Computed values

Calculations on Nb4Ta6O7 in No. 139 with r2SCAN meta-GGA yield a B0 of 252 GPa. Calculations on ZnFeO2 in P42/mmc with r²SCAN+U yield an elastic shear modulus of 34 GPa and a Young's modulus E of 94 GPa. With r2SCAN meta-GGA, we obtain for LiSc3As2TeS in R3m an elastic shear modulus of 38.8 GPa and a Young's modulus E of 96.3 GPa. Calculations on TaSe3 in No. 11 with optB86b-vdW yield a formation energy from the elements of -0.7 eV per atom. With r2SCAN meta-GGA, we obtain for SnPtCa in No. 216 a B0 of 77 GPa. Calculations on GaCsP2 in No. 4 with HSE06 hybrid DFT yield a computed bandgap of 2.5 eV. With r2SCAN meta-GGA, we obtain for Th3P4-type Ti3N4 (temperature: 300, carriers: electrons, doping: 19) a μe (AMSET, 300 K, second-best axis) of 413 cm2/V·s, a POP share of the total electron scattering rate at room temperature (pure crystal) of 96 %, an electron POP scattering rate at room temperature (undoped crystal) of 8.6 per ps, an electron mobility at n = 10¹⁹ cm⁻³ and 300 K (AMSET) of 390 cm2/V·s, an AMSET n-type conductivity at room temperature for n = 10¹⁹ cm⁻³ of 625 S/cm and an n-type PF_max at room temperature (AMSET, best axis) of 27.6 μW/(cm K²). Calculations on a (100) slab of Sn3Ba2O8 in No. 12 with r2SCAN meta-GGA yield a surface energy σ of 0.6 J/m2. With G0W0@r²SCAN (with r²SCAN's spin-orbit coupling added), we obtain for MoOF4 in I4 a smallest direct bandgap in single-shot GW (G₀W₀) with spin–orbit effects of 7.33 eV and a computed direct QP gap minus fundamental QP gap (G_0W_0, SOC included) of 0.08 eV. Calculations on CuBaF4 in No. 140 with r²SCAN+U yield a B0 of 59 GPa. With r2SCAN meta-GGA, we obtain for CaSiN2 in I-42d a formation energy from the elements of -1.4 eV per atom. Calculations on V3CrCa4O12 in No. 2 with r²SCAN+U yield a decomposition energy ΔEd (compound minus competing phases) of 21 meV atom⁻¹. Calculations on Tm3O4F in C2/m with r2SCAN meta-GGA yield a B0 of 79 GPa. With HSE06 hybrid DFT, we obtain for TaAg2NaSeS3 in No. 31 a computed bandgap of 2.4 eV. With r2SCAN meta-GGA, we obtain for MoV2 in No. 139 an atomic volume of 14 Å³/atom. Calculations on Cr2C in No. 58 with r2SCAN meta-GGA yield a total magnetic moment per atom of 0.0 μ_B/atom. With r2SCAN meta-GGA, we obtain for Sn2Rb2O3 in No. 59 an elastic shear modulus of 18 GPa and a Young's modulus E of 44 GPa. Calculations on Sn3ZnO6 in No. 206 with r2SCAN meta-GGA yield a minimum plasma energy over polarizations of 2.19 eV, a principal plasma energy ratio ħω_p,mid/ħω_p,max of 1, a planar-surface αs of 65 %, a luminous transmittance in daylight (10 nm film) of 81 %, a plasmonic figure of merit −ε′/ε″ at 633 nm of 0.00 and a reflectivity R(λ = 633 nm) of 6 %. Calculations on IrRh3Sc4 in No. 123 with r2SCAN meta-GGA yield a B0 of 158 GPa. Calculations on a (11-23) slab of ReI3 in No. 166 with r2SCAN meta-GGA yield a surface energy σ of 0.0 J/m2. With r2SCAN meta-GGA, we obtain for Ga2ZnGe2O8 in No. 64 an atomic volume of 10 Å³/atom. With r2SCAN meta-GGA, we obtain for the (100) surface of Sc4ZrAu5 in C2/m a surface energy σ of 1.3 J/m2. With r²SCAN+rVV10, we obtain for AlSiTe in R-3m an atomic volume of 27 Å³/atom. With HSE06 hybrid DFT, we obtain for SnAgTm in No. 216 (remark: 4f levels left out) a computed bandgap of 0.0 eV.